First-principles data

Q: What does scalar-relativistic CCSD(T) give for a neutral Rb atom interacting with a neutral Zr atom in vacuum (unrestricted formalism, lowest electronic state obtained) (remark: unlike r2SCAN's)?
A: The net number of unpaired spins (0.7 Å apart) is 1 and the net number of unpaired spins (1 Å apart) is 1.

Q: What does r²SCAN give for an O atom (bonded to 3 Zn; 2.81 Å from the defect) at an O vacancy holding two H (charge 0; as two H on metals; the missing O was bonded to 1 In, 1 Ga and 1 Zn; nearest metals Ga at 2.2 Å, Zn at 2.2 Å, In at 2.3 Å, Zn at 3.3 Å and Zn at 3.5 Å) in amorphous multicomponent oxide with In, Ga and Zn cations in a mole ratio of 1:3:6 (remark: such values missed their lab check; a learned potential made the glass)?
A: The quadrupole coupling C_Q of ¹⁷O is 4.59 MHz and the field-gradient asymmetry η is 0.27.

Task: estimate the LAK result for B2 C1 I5 La4 (C2/m) (r2SCAN-optimized geometry with lattice parameters b < c < a) (remark: without dispersion, so weakly bound layers or chains may lie too far apart).
Answer: product ρλ of resistivity and mean free path (constant mean free path, from the conductivity's mean over directions) 119 ×10⁻¹⁶ Ω m²

Task: estimate the optB88-vdW//rev-vdW-DF2 result for the reaction Ir(cod)(Cp)* → Ir(cyclo[CCH2CH2CHCHCH2CH2CH])(Cp)* + H* on Ir(211) (cod: 1,5-cyclooctadiene) (remark: the same calculation in rev-vdW-DF2 missed its lab check).
Answer: activation barrier from the adsorbed reactant 0.40 eV and energy of the transition state relative to the gas-phase reactant -1.84 eV

Task: estimate the DD-PBE0 on HSE06 geometries result for a lanthanum dopant on a hafnium site in monoclinic HfO2 (P2_1/c) (charge +2, spin 3/2, about C1 symmetry, nucleus: Hf with 7 O at 2.00 to 2.31 Å, 6.61 Å from the atom with the most spin) (remark: a lower, rearranged state exists; the isotropic part lacks core polarization).
Answer: isotropic ¹⁷⁷Hf hyperfine coupling a -7.65 MHz and axial ¹⁷⁷Hf hyperfine coupling b (A∥ = a + 2b) 0.40 MHz

Task: estimate the RPBE//rev-vdW-DF2 result for the dissociation of Co(CH3N(CH3)CH2CHN(CH3)CH3)Cl2* into CoCl2* and CH3N(CH3)CH2CHN(CH3)CH3* on Al/Co-terminated CoAl(110) (remark: may include the slab's own magnetism; the barrier may be far too high, as the path may not begin at the reactant's lowest pose).
Answer: activation barrier from the adsorbed reactant 1.35 eV

Task: estimate the ωB97M-V//ωB97X-D3(BJ) result for the gas-phase electron-impact dissociative ionization BF(NH3) + e⁻ → NH3⁺ + BF + 2e⁻ (remark: not checked against measurements).
Answer: thermochemical threshold energy at 0 K 10.16 eV

Task: estimate the r2SCAN+rVV10 result for free-standing monolayer 1T-ZrS2 with two S vacancies, one in each face and as close as they can be (in a periodic sheet of 46 atoms) (remark: the spin state depends on the k-mesh).
Answer: highest filled level relative to the vacuum -5.22 eV and lowest empty level relative to the vacuum -5.12 eV